Calculated properties

With r2SCAN+rVV10, we obtain for Pb10Hf3Sn7O30 (No. 146) a modulus of elasticity in shear of 28 GPa and an E of 70 GPa.

With DFT-r2SCAN, we obtain for SrIr2O6 (No. 12) a modulus of elasticity in shear of 41 GPa and an E of 109 GPa.

With r2SCAN+U, we obtain for Sr6PbFe4O10Br4Cl2 (P-4m2) a modulus of elasticity in shear of 18 GPa and an E of 48 GPa.

With DFT-r2SCAN, we obtain for BeB7P8 (No. 216) a modulus of elasticity in shear of 118 GPa and an E of 283 GPa.

With r2SCAN+D4, we obtain for NbSe2I2 (No. 12) a modulus of elasticity in shear of 12 GPa and an E of 30 GPa.

Calculations on LaNdO2(O2) (No. 8) with DFT-r2SCAN yield a modulus of elasticity in shear of 57 GPa and an E of 149 GPa.

Calculations on Ba3PdSc2O7 (No. 123) with DFT-r2SCAN yield a modulus of elasticity in shear of 57 GPa and an E of 147 GPa.

With DFT-r2SCAN, we obtain for Lu2PtB3C3Bi (No. 146) a modulus of elasticity in shear of 62 GPa and an E of 157 GPa.